Calculated properties

Pbcn GeO2 (001) slab model (α-PbO2 prototype, 6 cation layers, no substrate), indexed on a 4.3 × 5.3 × 4.8 Å cell, 2×1 cell, with 2 HF taken up on each face per 46 Å² cell by r2SCAN+rVV10 (remark: not checked against measurements) => mean bond length in cation layer 1 (counted from the surface, mean of both faces) 1.866 Å, mean bond length in cation layer 2 (counted from the surface, mean of both faces) 1.887 Å, mean bond length in cation layer 3 (counted from the surface, mean of both faces) 1.892 Å
hydroxylated α-cristobalite SiO2(101) (single silanols, 4.9 OH/nm²), band of the rock of CH3 bonded to C (mixed with the C-C stretch of CH3 bonded to C; the 3rd highest in wavenumber of 3 such; 2 modes per cell) at the reacting site after the step O-SiMe3* + AlMe2(OiPr) → O-AlMe(OiPr)* + SiMe4 (earlier: SiMe3(NMe2) binds at O-H and loses NMe2 as HNMe2), 1.6 nm² cell by r2SCAN+rVV10 (remark: such values missed their lab check in r2SCAN+rVV10; the product may have lower forms) => harmonic wavenumber of the band's lowest mode 923 cm-1, harmonic wavenumber of the band's highest mode 937 cm-1
second transition state in the aqueous cleavage of the Hf-O bond of Hf(OH)3-OZr(OH)3 (a cluster model of doped or mixed HfO2) by H3PO4, 3 further explicit waters, etchant at 1 mol/L, a path on which the metal first binds the new group; at this point: H transfer by ωB97M-V/SMD//B3LYP-D4 (remark: a structure keeps a stray imaginary mode) => Hf-O Wiberg bond order (bond to the leaving group) 0.31, intrinsic atomic orbital charge on the leaving O -0.75 e
one NO molecule on free-standing monolayer h-BN with a ten-atom, two-ring pore whose 8 edge atoms are each terminated by one H, the relaxed defect's two sides differ, and one is called the upper, in its physisorption well on the way out below by r2SCAN+rVV10 => N-O bond length in the molecule 1.157 Å, largest displacement of an atom of the sheet 0.16 Å, net spin moment 1 μB
amorphous In-Zn oxide (In:Zn = 1:2), O atom (bonded to 2 In and 2 Zn at 1.97 to 2.25 Å), defect-free, quenched sample 6 by r²SCAN (remark: such values missed their lab check; a learned potential made the glass) => quadrupole coupling C_Q of ¹⁷O 5.52 MHz, field-gradient asymmetry η 0.71
amorphous Ga2O3, O atom (bonded to 3 Ga at 1.91 to 1.98 Å), defect-free, quenched sample 6 by r²SCAN (remark: such values missed their lab check; a learned potential made the glass) => quadrupole coupling C_Q of ¹⁷O 3.88 MHz, field-gradient asymmetry η 0.50
polar orthorhombic (Pca21) HfO2 with Sc on 12.5% of the cation sites and compensating vacancies on 3.12% of the O sites, clamped to the polar phase's (001) plane at 0% biaxial strain, in its own lowest orientation, one quasi-random Hf28Sc4O62 cell by r²SCAN (remark: not checked against measurements) => energy relative to the polar Pca21 film 0.0 meV per formula unit
Mo(CH2CHCH2)4 adsorbed on O-precovered Mo(110) with 11.4 O atoms per nm², 1.75 nm² cell by rev-vdW-DF2 (remark: this method missed its lab check on clean surfaces; the layer has a lower arrangement that the search missed) => adsorption energy (negative if bound) -1.05 eV
oxidative addition reaction NiCl2 + GeH4 → NiH(GeH3)Cl2 in the gas phase by PW6B95-D3(BJ)//ωB97X-D3(BJ) (remark: the same calculation in ωB97M-V missed its lab check on transition metals' reaction enthalpies; spin-contaminated; a species has a lower, rearranged form) => reaction enthalpy at 298 K 144.7 kJ/mol
indium zinc oxide (amorphous, 1 In per 5 Zn), O atom (bonded to 2 In and 2 Zn; 3.70 Å from the defect) at an O vacancy (charge +2; the missing O was bonded to 2 In and 2 Zn; nearest metals Zn at 2.3 Å, Zn at 2.4 Å, In at 2.4 Å, In at 2.7 Å and Zn at 2.9 Å) by LAK on r2SCAN geometries (remark: such values missed their lab check; a learned potential made the glass) => quadrupole coupling C_Q of ¹⁷O 2.36 MHz
amorphous indium gallium zinc oxide with an atomic ratio of In:Ga:Zn = 2:1:2, In atom (bonded to 4 O; 3.48 Å from the defect) at interstitial H (charge -1; as H on metal; nearest metals Zn at 1.6 Å, Ga at 2.9 Å, In at 3.0 Å, Zn at 3.0 Å and In at 3.5 Å) by LAK on r2SCAN geometries (remark: such values missed their lab check, which had only other elements; a learned potential made the glass; usually not the lowest form at this charge) => quadrupole coupling C_Q of ¹¹⁵In 258 MHz
alpha-Al2O3 (R-3c), C on O's site next to F on O's site, charge +1, spin 1, about C1 symmetry, nucleus: O with 4 Al at 1.86 to 1.98 Å, 2.72 Å from the atom with the most spin by PBEsol on HSE06 geometries (remark: the ground state is unsure) => isotropic ¹⁷O hyperfine coupling a -11.1 MHz, axial ¹⁷O hyperfine coupling b (A∥ = a + 2b) -3.61 MHz, quadrupole coupling eQVzz/h of ¹⁷O 2.05 MHz, net spin on the atom (in its Voronoi cell) 0.046 electrons
amorphous indium gallium zinc oxide with an atomic ratio of In:Ga:Zn = 3:2:1, Ga atom (bonded to 5 O; 3.84 Å from the defect) at an O vacancy holding two H (charge 0; as two H on metals; the missing O was bonded to 2 In, 1 Ga and 1 Zn; nearest metals Zn at 1.7 Å, Ga at 2.0 Å, In at 2.8 Å, In at 2.8 Å and In at 3.2 Å) by r²SCAN (remark: such values missed their lab check; a learned potential made the glass; includes a lasting rearrangement of the glass; the sign means little, as η is near 1) => quadrupole coupling C_Q of ⁷¹Ga -19.5 MHz, field-gradient asymmetry η 0.91
monoclinic (P21/c) HfO2 with La on 12.5% of the cation sites and compensating vacancies on 3.12% of the O sites, with the dopants filling adjacent cation planes in turn, normal to the polar phase's b axis, stress-free, Hf28La4O62 cell by r²SCAN (remark: not checked against measurements) => mean optical permittivity 4.51
gallium zinc oxide (amorphous, 1 Ga per 5 Zn), O atom (bonded to 4 Zn; 3.18 Å from the defect) at an O vacancy (charge 0; the missing O was bonded to 1 Ga and 2 Zn; nearest metals Zn at 1.6 Å, Zn at 1.6 Å, Ga at 2.4 Å, Zn at 2.7 Å and Zn at 2.8 Å) by HSE06 on r2SCAN geometries (remark: such values missed their lab check; a learned potential made the glass; the sign means little, as η is near 1) => quadrupole coupling C_Q of ¹⁷O 2.51 MHz
cobalt at the Σ19 (331)[1-10] symmetric tilt grain boundary in fcc copper, 0.9 solute atoms per nm² by RPBE (remark: the same calculation in r2SCAN missed its lab check; the solute's site lies off the boundary plane) => segregation energy from its most stable site in bulk Cu (negative if bound) (most stable site) 0.02 eV